Compound & Space group & Functional & Incompressibility [GPa] \\
\hline
Al$_{2}$S$_{2}$Se & #12 & rVV10 & 32 \\
Au$_{2}$ZnSiSe$_{2}$S$_{2}$ & #5 & DFT-r2SCAN & 42 \\
CsTl$_{2}$NbTe$_{4}$ & #121 & DFT-PBEsol & 16 \\
RbLiF2 & Cmcm & DFT-PBEsol & 38 \\
CsKIn2Pb2 & P4mm & SOGGA & 16 \\
NiCo$_{2}$Ga$_{3}$ & #123 & PET-OMat-S (machine-learned potential) & 163 \\
AuAs & P21/m & DFT-PBEsol & 122 \\
HfPbGe$_{2}$O$_{8}$ & #65 & DFT-r2SCAN & 216 \\
CuAgCdGeTe4 & I-4 & PET-OMAD-S (machine-learned potential) & 48 \\
TiTa$_{5}$C$_{3}$ & #146 & DFT-PBEsol & 249 \\
Ga4AlAs3N2 & C2 & PET-OMat-S+D3(BJ) (machine-learned potential) & 97 \\
Rb$_{2}$AgAuTe$_{2}$ & #187 & DFT-PBEsol & 29 \\
MgLaAuGe$_{2}$ & #119 & DFT-PBEsol & 83 \\
Cs$_{2}$Rb$_{2}$OBr$_{2}$ & #139 & SevenNet-0 (machine-learned potential) & 12 \\
Ag3CuCl4 & I-42m & MACE-MPA-0 (machine-learned potential) & 35 \\
LaAuCu$_{4}$ & #216 & DFT-HSE06 & 99 \\